First-principles data

| crystal | case | method | remark | ²⁹Si principal hyperfine coupling constant (smallest in magnitude) [MHz] | median-magnitude eigenvalue of A(²⁹Si) [MHz] | ²⁹Si A-tensor eigenvalue of greatest magnitude [MHz] |
|---|---|---|---|---|---|---|
| beta-Si3N4 | vacancy–O defect pair (V_Si–O_i), charge -3, spin 1/2, about Cs symmetry, nucleus: Si with 4 N at 1.62 to 1.79 Å, 4.82 Å from the atom with the most spin | HSE06 | the isotropic part lacks core polarization | -1.94 | -2.23 | -2.93 |
| Si | Au–H defect pair (Au_Si–H_i), charge -1, spin 1/2, about C1 symmetry, nucleus: Si with 4 Si at 2.36 to 2.37 Å, 3.81 Å from the atom with the most spin | HSE06 | the isotropic part lacks core polarization | -21.8 | -22.5 | -35.7 |
| 4H-SiC | F substituting for C, 4H polytype, charge 0, spin 1/2, on the quasi-cubic site of C, about Cs symmetry, nucleus: Si with 4 C at 1.88 to 1.89 Å, 2.87 Å from the atom with the most spin, mean of 2 alike | HSE06 | the isotropic part lacks core polarization | -18.6 | -19.0 | -21.1 |